Calculated properties

Formula	Symmetry	Case	Functional	Result
β-tin(II) selenide	-	-	r2SCAN+rVV10	longest distance from Se to its first shell of neighbours 3.005 Å
Hg4Zn4SeSTe6	P1	+3.6% isotropic strain within the (001) plane	r²SCAN	longest distance from Se to its first shell of neighbours 2.766 Å; strain normal to the (001) plane -3.126 %
Mg4Zn3CdSe8	C2	+4.5% uniaxial deformation along [001]	HSE	longest distance from Se to its first shell of neighbours 2.653 Å; mean transverse strain -1.528 %
CaAg2PbSSe3	P1	at 2 GPa	GGA-PBEsol	longest distance from Se to its first shell of neighbours 3.219 Å; change in volume -4.797 %
Zr3Se	Cmcm	+4.5% uniaxial strain along [010]	r²SCAN	longest distance from Se to its first shell of neighbours 3.109 Å; mean transverse strain -1.206 %
Ta2Se3	P21/m	-1.5% isotropic strain within the (100) plane	r²SCAN	longest distance from Se to its first shell of neighbours 3.030 Å; strain normal to the (100) plane 0.945 %
C4H8N2O2Se	P-1	+1.5% uniaxial deformation along [010]	HSE06+D3	longest distance from Se to its first shell of neighbours 1.931 Å; mean transverse strain -0.314 %
FeSeO	P21/c	-1.2% isotropic strain within the (100) plane	HSE	longest distance from Se to its first shell of neighbours 2.373 Å; strain normal to the (100) plane 0.526 %
Rb2Ag2ZrSe4	C222	at p = 2 GPa	HSE	longest distance from Se to its first shell of neighbours 2.659 Å; change in volume -7.721 %
PbBi2Te2Se2	P2/m	+3% uniaxial deformation along [100]	r2SCAN+rVV10	longest distance from Se to its first shell of neighbours 3.263 Å; mean transverse strain -0.976 %
BaSrAg2Au2Sn2Se8	P2	+1% biaxial strain in the (001) plane	HSE	longest distance from Se to its first shell of neighbours 2.566 Å; strain normal to the (001) plane -1.741 %
orthorhombic germanium monoselenide	-	+3% isotropic strain within the (001) plane	r2SCAN+rVV10	longest distance from Se to its first shell of neighbours 2.594 Å; strain normal to the (001) plane -3.594 %
C5H4N2Se2	P21/m	at p = 0.5 GPa	r2SCAN+D3(BJ)	longest distance from Se to its first shell of neighbours 1.887 Å; change in volume -2.619 %
NbCr2Se5S	Cm	+0.5% uniaxial deformation along [010]	rev-vdW-DF2	longest distance from Se to its first shell of neighbours 2.609 Å; mean transverse strain -0.116 %
C8H6Se2	P21/c	at p = 2 GPa	HSE06+D3	longest distance from Se to its first shell of neighbours 1.868 Å; change in volume -13.23 %
TeSe3O	P1	+1.5% isotropic strain within the (001) plane	GGA-PBEsol	longest distance from Se to its first shell of neighbours 2.796 Å; strain normal to the (001) plane -0.647 %
BaSnCuSe3	P21/m	-2% biaxial strain in the (010) plane	r²SCAN	longest distance from Se to its first shell of neighbours 2.896 Å; strain normal to the (010) plane 1.373 %
RuSe4	C2/m	+3% isotropic strain within the (001) plane	r2SCAN+rVV10	longest distance from Se to its first shell of neighbours 2.594 Å; strain normal to the (001) plane -2.095 %
Co8P8Te5Se3	P1	-1% isotropic strain within the (001) plane	HSE	longest distance from Se to its first shell of neighbours 2.541 Å
VReSe4	Cm	at 4 GPa	r2SCAN+D3(BJ)	longest distance from Se to its first shell of neighbours 2.565 Å; change in volume -7.333 %
Pb6SSeTe4	Cm	-3% isotropic strain within the (100) plane	HSE	longest distance from Se to its first shell of neighbours 3.421 Å; strain normal to the (100) plane 1.657 %
Hf2VS2Se4	Cm	+2% isotropic strain within the (001) plane	r2SCAN+D3(BJ)	longest distance from Se to its first shell of neighbours 2.763 Å; strain normal to the (001) plane -1.191 %
Mo3S4Se2	Cm	at p = 4 GPa	HSE06+D3	longest distance from Se to its first shell of neighbours 2.492 Å; change in volume -7.528 %
IrSeBr	Pmmn	at p = 2 GPa	r2SCAN+D3(BJ)	longest distance from Se to its first shell of neighbours 2.486 Å; change in volume -5.495 %